First-principles data

Within transition-state theory on optB88-vdW//r²SCAN+rVV10 (no better than guessing on published processes), the initial uptake of pentakis(dimethylamido)tantalum after the inhibitor bis(dimethylamino)dimethylsilane (100 Pa; a full layer wherever it stays) on Ru(0001) (clean) vs. a-SiO2 (4.1 OH nm⁻²) (at 10 Pa precursor) (remark: r2SCAN+rVV10 missed its lab check on sticking probabilities; first steps on ideal surfaces, not a film's selectivity; one patch of a glass that a learned potential made; the slab has a lower form; this approach missed its lab check on selectivity; uptake on Ru(0001) may be too high; uptake on SiO2 may be too high) is found to have a log10 of the uptake rate ratio of Ru(0001) to SiO2 at 150 °C of -4.1, a log10 of the uptake rate ratio of Ru(0001) to SiO2 at 250 °C of -3.4 and a log10 of the uptake rate ratio of Ru(0001) to SiO2 at 350 °C of -2.9.